Computed values

Task: estimate the PBEsol result for MoW2GeSi5 (space group Cm).
Answer: atomic volume 14 A^3/atom